{"compound": "monolayer H-terminated Ge(111) (one H per top Ge atom) after adsorbing 3.2 HCl molecules per nm²", "system": "removal of one surface atom as GeCl4(g), 1.25 nm² cell", "method": "rev-vdW-DF2//r2SCAN+rVV10", "remark": "not checked against measurements; a rebuilt layer, which a real surface needn't reach; an upper bound", "E_rem, lowest value among the sites found, any ligands sourced from the surface [eV]": 2.79}